Li-Zn compound LiZn₂ (P6/mmm)
functional: DFT-PBEsol
cell volume per atom: 14.3 Å³ per atom